DFT results

## Sn4Bi3 (R-3m)
r2SCAN+rVV10 results
Bi 6p orbital occupancy per atom: 3.2
centroid of the occupied Bi 6p PDOS (EF = 0): -2.79 eV